DFT results

Compound, Space group, Case, Functional, Remark, Result
"In-Ga-Zn oxide (amorphous, 2:1:3 metal atomic ratio)", -, "O atom (bonded to 3 In and 1 Zn at 2.12 to 2.25 Å), defect-free, quenched sample 6", r²SCAN with semicore states, such values missed their lab check; a learned potential made the glass, electric quadrupole coupling constant C_Q of the O-17 nucleus -2.30 MHz
bare Cu(111), -, "surface Cu atom (bonded to 9 Cu, and to Zr of the adsorbate; 0.1 Å above the adsorbate-free surface's top heavy atom) beside intact adsorbed Zr(NEtMe)4, coverage 0.67 per nm²", RPBE ΔSCF on r²SCAN+rVV10 geometries, "its lab check passed, but had no case like this", "binding energy of the Cu 2p3/2 photoemission line (zero at the Fermi level, calibrated using one measured line) 932.63 eV; EB(Cu 2p3/2) − EB(substrate Cu 2p3/2) -0.18 eV"
bare monoclinic HfO2(-111), -, "gain peak (mostly the symmetric C-H stretch of CH3 bonded to Si; the lower in wavenumber of 2 such) in the infrared difference spectrum (after less before, reacting groups only, field normal to the surface, 20 cm-1 line width) of the step SiMe3Cl → SiMe3* + Cl*, 1.3 nm² cell", r²SCAN+rVV10, not checked against measurements; the product may have lower forms, IR intensity gained per cell (single-line equivalent at equal height) 2.4 km/mol
cubic hafnium mononitride, "Fm3̄m, No. 225", "vacancy-assisted Y migration, on Hf's site, paired with a vacancy of Hf", optB86b-vdW on r²SCAN geometries, not checked against measurements, "vacancy–solute binding energy, positive for attraction 0.03 eV"